First-principles data

Sn4P5N3 (space group R3); SG4 (remark: doubtful: it includes the strain energy of another functional's geometry); energy of mixing from SnN2 and SnP2 in the Pa-3 structure: 56.37 meV/atom